Computed values

## H_i point defect near the interface of a-HfO₂ on a-In₂O₃, within amorphous In₂O₃, 3.2 Å off interface 1, attached to 1 O in charge state q = +1, to 1 In in charge state q = -1
TASK results
remark: one site in one model; shallow levels aren't counted
charge state stable throughout the band gap of amorphous In₂O₃: 1 e

## the reaction (CH3)2NNH2* → N(CH3)2* + NH2* on Ir(111) precovered with 2.9 PF3 per nm², 1.03 nm² cell
harmonic transition-state theory on optB88-vdW//rev-vdW-DF2 results
remark: the same calculation in rev-vdW-DF2 missed its lab check on clean surfaces' barriers; may be too fast, as any rise to the separated fragments isn't counted
log10 k_fwd (s⁻¹) at 200 °C: 11.6
log10 k_fwd (s⁻¹) at 300 °C: 11.9
log10 k_fwd (s⁻¹) at 400 °C: 12.1

## a-InGaO (In:Ga = 1:2), O atom (bonded to 2 In and 1 Ga; 2.81 Å from the defect) at an O vacancy (charge 0; the missing O was bonded to 2 In and 2 Ga; nearest metals In at 1.8 Å, Ga at 2.1 Å, Ga at 2.1 Å, In at 2.6 Å and Ga at 3.3 Å)
HSE06 on r2SCAN geometries results
remark: such values missed their lab check; a learned potential made the glass
¹⁷O quadrupolar coupling constant C_Q: 4.60 MHz

## am-SiO₂ with a surface OH concentration of 4.1 per nm², Nb atom (in F3Nb; bonded to 3 F, and to 3 O of the surface) of the adsorbed product of the step O-H* + O-NbF4* → (O)2NbF3* + HF (earlier: NbF5 monomer binds at O-H and loses F as HF), adsorbed at a surface density of 0.69 × 10¹⁴ per cm²
r2SCAN ΔSCF on r2SCAN+rVV10 geometries results
remark: not checked against measurements; one small patch, and a learned potential made the glass; the surface is metastable, as it has a lower form; the product may have lower forms; less sure for a transition metal in a compound
ΔBE_initial(Nb 3d5/2) vs. Nb bonded to 5 F in NbF₅(g): -0.75 eV

## Si₃H₈(ads) → SiH₃SiHSiH₃(ads) + H(ads) on C54 TiSi₂(111) (Si termination, N(CH₃)₂ precoverage 3.7 nm⁻²), lateral cell area: 1.36 nm²
RPBE//rev-vdW-DF2 results
remark: not checked against measurements; an adsorbed state may be short-lived; it may split as it lands; the surface itself rearranges; the layer rearranges into a higher form than its reference, and a lower one may exist
reaction energy with each species adsorbed separately: 1.16 eV

## one-electron reduction of aqueous [TiF₂(OH)₃(H₂O)]⁻, with uptake of one H⁺, to [TiF₂(OH)₂(H₂O)₂]⁻
r2SCAN-D4/SMD//B3LYP-D4 with no outer waters results
remark: the same calculation in ωB97M-V/SMD missed its lab check; the method's mean absolute error on like measurements is 0.26 V
standard electrode potential relative to the standard hydrogen electrode (SHE): -1.05 V

## the aqueous equilibrium [Fe(CH3N5)2(OH)2(H2O)2]⁺ ⇌ [Fe(CH2N5)(CH3N5)(OH)2(H2O)2] + H⁺, ligand, in any protonation state: 5-aminotetrazolate
ωB97M-V/SMD//B3LYP-D4 with 12 explicit outer waters results
remark: this method missed its lab check; the method's mean absolute error on like measurements is 1.6 log units
pK_a at 25 °C: 3.9
standard Gibbs free energy of reaction at 25 °C: 22.1 kJ mol⁻¹

## hafnon (HfSiO₄), Brᵢ center, at the energy minimum of the migration path
DFT (r2SCAN) results
remark: a rival form or path lies close; not checked against measurements
algebraically smallest eigenvalue of Pij, the elastic dipole tensor, in the +1 charge state with EF at the valence-band edge (positive if the crystal expands): 9.8 eV
median eigenvalue of Pij for q = +1 and EF = Ev (positive = lattice expansion): 25.4 eV
largest eigenvalue of the defect force-dipole tensor at charge +1, with the Fermi level at the valence band edge (positive when the defect expands the lattice): 28.4 eV